When Ra2NCl (R-3m) is calculated with r²SCAN+rVV10, the E_form is -1.5 eV atom⁻¹.